Calculations on Mo at the Nb position in lithium scandium niobium oxide (LiSc2NbO6) in R3, rhombohedral (substituted fraction x = 1/4) with r2SCAN+D3(BJ)-ATM yield a total spin magnetic moment of the cell of 1 Bohr magnetons.
With SOGGA11, we obtain for Cd2ZnLi3Rb3S6 in F222, orthorhombic a CBM effective mass of 0.34 m_e.
Calculations on a neutral Zr vacancy defect in Zr-Cu-Zn compound ZrCu4Zn in F-43m, cubic (simulation box of 24 atoms) with DFT (r2SCAN) yield an electronic density of states near the Fermi level (within about 0.4 eV) of 0.467 states/eV per atom.
With DFT (r2SCAN), we obtain for a neutral Te vacancy defect (site 2 of 2) in a sheet of ordered MoS0.5Se0.5Te (simulation box of 36 atoms) (remark: doubtful) an EA of 4.38 eV.
Calculations on the (110) surface plane of Ca-La-Zn compound CaLaZn in I4mm, tetragonal (t_film = 7.6 Å) with SG4 yield an electronic density of states near the Fermi level (within about 0.2 eV) of 1.186 states/eV per atom.
Calculations on the (10-10) surface plane of Th-Pt-In compound ThPtIn in P-62m, hexagonal (t_film = 6.5 Å) with r2SCAN+SOC yield an electronic density of states near the Fermi level (within about 0.2 eV) of 1.101 states/eV per atom.
Calculations on Fe2Nd2O3Se2 in I4/mmm, tetragonal with DFT (PBEsol) yield a calculated VBM–CBM gap of 0.00 eV.
Calculations on the (100) surface plane of Cs-K-Au compound CsK2Au2 in Cmc2_1, orthorhombic (t_film = 10.3 Å) with HSE12s yield an electronic density of states near the Fermi level (within about 0.2 eV) of 0.475 states/eV per atom.
Calculations on the Ta-Cu compound Ta3Cu in Pm-3n, cubic with DFT (r2SCAN) yield a lattice parameter a of 5.097 Å.
With r2SCAN+SOC, we obtain for barium strontium bismuth sulfide (Ba2Sr2Bi2S) in I4/mmm, tetragonal an enthalpy of formation of -1.50 eV atom⁻¹.
Calculations on AlScCu2S2Se2 in C2, monoclinic with DFT (PBEsol) yield a V/N of 20.7 A^3/atom.
Calculations on the (100) surface plane of gold antimonide (Au8Sb) in I4/mmm, tetragonal (t_film = 8.9 Å) with DFT (r2SCAN) yield a surface energy σ of 0.84 J m-2.